Compound	Symmetry	Functional	Calculated energy gap [eV]
Mg3Pd4Cd2	#164	HSE06	0.0